DFT results

tetragonal CoCu<sub>2</sub>Ni<sub>5</sub> in No. 139 was studied in DFT-r2SCAN, where its Co–Ni nearest-neighbor distance equals 2.43 angstrom, its shortest Ni–Ni distance equals 2.43 angstrom and its shortest Cu–Cu distance equals 2.50 angstrom.
hexagonal Al<sub>3</sub>IrLa<sub>2</sub> in No. 194 was studied in DFT-r2SCAN, where its Ir–Al nearest-neighbor distance equals 2.67 angstrom and its La–Al nearest-neighbor distance equals 3.13 angstrom.
Within r2SCAN+rVV10, triclinic C<sub>28</sub>H<sub>40</sub>O<sub>2</sub> in No. 2 is found to have a C–H nearest-neighbor distance of 1.08 angstrom, a C–O nearest-neighbor distance of 1.23 angstrom and a shortest C–C distance of 1.36 angstrom.
orthorhombic Pt<sub>3</sub>Ti in No. 59 was studied in DFT-r2SCAN, where its shortest Pt–Pt distance equals 2.73 angstrom and its Ti–Pt nearest-neighbor distance equals 2.75 angstrom.
tetragonal Al<sub>3</sub>AuLa<sub>2</sub>Pt<sub>4</sub> in No. 115 was studied in DFT-r2SCAN, where its Pt–Al nearest-neighbor distance equals 2.48 angstrom, its Pt–Au nearest-neighbor distance equals 2.76 angstrom and its La–Pt nearest-neighbor distance equals 3.11 angstrom.
Within DFT-r2SCAN, orthorhombic BaCuZn<sub>3</sub> in No. 63 is found to have a Cu–Zn nearest-neighbor distance of 2.53 angstrom and a Ba–Zn nearest-neighbor distance of 3.21 angstrom.
MgSc2Se3 in Immm was studied in DFT-r2SCAN, where its Mg–Se nearest-neighbor distance equals 2.69 angstrom and its Sc–Se nearest-neighbor distance equals 2.73 angstrom.
triclinic C<sub>15</sub>H<sub>17</sub>ClN<sub>2</sub> in No. 2 was studied in r2SCAN+rVV10, where its C–H nearest-neighbor distance equals 1.08 angstrom, its C–N nearest-neighbor distance equals 1.16 angstrom, its shortest C–C distance equals 1.38 angstrom and its C–Cl nearest-neighbor distance equals 1.81 angstrom.
Within DFT-r2SCAN, Lu2Co17 in P63/mmc is found to have a shortest Co–Co distance of 2.28 angstrom and a Lu–Co nearest-neighbor distance of 2.88 angstrom.
Within r2SCAN+rVV10, monoclinic Br<sub>3</sub>FPu<sub>2</sub> in No. 12 is found to have a Pu–F nearest-neighbor distance of 2.37 angstrom and a Pu–Br nearest-neighbor distance of 2.99 angstrom.
Within r2SCAN+U+rVV10, tetragonal BaCl<sub>4</sub>Co in No. 141 is found to have a Co–Cl nearest-neighbor distance of 2.27 angstrom and a Ba–Cl nearest-neighbor distance of 3.10 angstrom.
orthorhombic Ga<sub>9</sub>Sr<sub>3</sub>Zn<sub>2</sub> in No. 71 was studied in DFT-r2SCAN, where its Zn–Ga nearest-neighbor distance equals 2.61 angstrom, its shortest Ga–Ga distance equals 2.63 angstrom and its Sr–Ga nearest-neighbor distance equals 3.20 angstrom.
monoclinic BSSe<sub>2</sub>Tl<sub>3</sub> in No. 11 was studied in r2SCAN+rVV10, where its B–S nearest-neighbor distance equals 1.79 angstrom, its B–Se nearest-neighbor distance equals 1.97 angstrom and its Tl–Se nearest-neighbor distance equals 3.10 angstrom.
rhombohedral I<sub>6</sub>InNaSn<sub>2</sub> in No. 146 was studied in r2SCAN+rVV10, where its Sn–I nearest-neighbor distance equals 3.08 angstrom, its Na–I nearest-neighbor distance equals 3.18 angstrom and its In–I nearest-neighbor distance equals 3.38 angstrom.
Within DFT-r2SCAN, monoclinic Rh<sub>2</sub>Si<sub>4</sub>Y<sub>3</sub> in No. 12 is found to have a Rh–Si nearest-neighbor distance of 2.36 angstrom and an Y–Si nearest-neighbor distance of 2.88 angstrom.
hexagonal Pt<sub>3</sub>YZn<sub>2</sub> in No. 194 was studied in DFT-r2SCAN, where its Pt–Zn nearest-neighbor distance equals 2.59 angstrom and its Y–Pt nearest-neighbor distance equals 2.92 angstrom.
monoclinic BaCmF<sub>5</sub> in No. 15 was studied in DFT-r2SCAN, where its Cm–F nearest-neighbor distance equals 2.34 angstrom and its Ba–F nearest-neighbor distance equals 2.70 angstrom.
monoclinic Cr<sub>2</sub>Ir<sub>3</sub>Os<sub>3</sub> in No. 6 was studied in DFT-r2SCAN, where its Cr–Ir nearest-neighbor distance equals 2.62 angstrom, its Cr–Os nearest-neighbor distance equals 2.62 angstrom and its shortest Os–Os distance equals 2.63 angstrom.
Within DFT-r2SCAN, orthorhombic KO<sub>8</sub>SbV<sub>2</sub> in No. 62 is found to have a V–O nearest-neighbor distance of 1.59 angstrom, a Sb–O nearest-neighbor distance of 1.96 angstrom and a K–O nearest-neighbor distance of 2.67 angstrom.
tetragonal Ir<sub>6</sub>MnTi in No. 123 was studied in DFT-r2SCAN, where its shortest Ir–Ir distance equals 2.69 angstrom, its Mn–Ir nearest-neighbor distance equals 2.70 angstrom and its Ti–Ir nearest-neighbor distance equals 2.72 angstrom.
Within DFT-r2SCAN, tetragonal Nb<sub>5</sub>Zn in No. 123 is found to have a Nb–Zn nearest-neighbor distance of 2.78 angstrom and a shortest Nb–Nb distance of 2.83 angstrom.
RaY2NiO5 in Immm was studied in r2SCAN+U, where its Ni–O nearest-neighbor distance equals 1.90 angstrom, its Y–O nearest-neighbor distance equals 2.26 angstrom and its Ra–O nearest-neighbor distance equals 2.91 angstrom.
orthorhombic AlCu<sub>2</sub>Ni in No. 59 was studied in DFT-r2SCAN, where its Ni–Al nearest-neighbor distance equals 2.49 angstrom and its shortest Cu–Cu distance equals 2.50 angstrom.
Within DFT-r2SCAN, VFe4Pd5 in P4/mmm is found to have a Fe–Pd nearest-neighbor distance of 2.67 angstrom and a V–Pd nearest-neighbor distance of 2.69 angstrom.
Within DFT-r2SCAN, rhombohedral CaCu<sub>2</sub>Ga<sub>4</sub>Pd in No. 166 is found to have a Cu–Ga nearest-neighbor distance of 2.49 angstrom, a Pd–Ga nearest-neighbor distance of 2.64 angstrom and a Ca–Ga nearest-neighbor distance of 3.09 angstrom.
Within r2SCAN+rVV10, monoclinic Br<sub>2</sub>Cl<sub>6</sub>Tl<sub>3</sub>U in No. 12 is found to have a U–Cl nearest-neighbor distance of 2.52 angstrom and a Tl–Br nearest-neighbor distance of 3.17 angstrom.
monoclinic Cl<sub>6</sub>In<sub>2</sub>Pu in No. 14 was studied in r2SCAN+U, where its Pu–Cl nearest-neighbor distance equals 2.60 angstrom and its In–Cl nearest-neighbor distance equals 3.12 angstrom.
Within r2SCAN+rVV10, Rb3InBi2 in Ibam is found to have an In–Bi nearest-neighbor distance of 3.00 angstrom and a Rb–Bi nearest-neighbor distance of 3.66 angstrom.
Within DFT-r2SCAN, rhombohedral Ag<sub>7</sub>Pd<sub>2</sub>Sr<sub>3</sub> in No. 166 is found to have a Pd–Ag nearest-neighbor distance of 2.78 angstrom, a shortest Ag–Ag distance of 2.84 angstrom, a Sr–Pd nearest-neighbor distance of 3.28 angstrom and a Sr–Ag nearest-neighbor distance of 3.29 angstrom.
cubic Au<sub>3</sub>GeNa in No. 205 was studied in DFT-r2SCAN, where its Au–Ge nearest-neighbor distance equals 2.52 angstrom and its Na–Au nearest-neighbor distance equals 3.08 angstrom.
Within r2SCAN+rVV10, triclinic C<sub>15</sub>H<sub>15</sub>NO<sub>4</sub>S in No. 2 is found to have a H–N nearest-neighbor distance of 1.02 angstrom, a C–H nearest-neighbor distance of 1.08 angstrom, a C–O nearest-neighbor distance of 1.22 angstrom, a shortest C–C distance of 1.38 angstrom and an O–S nearest-neighbor distance of 1.43 angstrom.
monoclinic Si<sub>4</sub>Sr<sub>5</sub> in No. 12 was studied in DFT-r2SCAN, where its shortest Si–Si distance equals 2.47 angstrom and its Sr–Si nearest-neighbor distance equals 3.24 angstrom.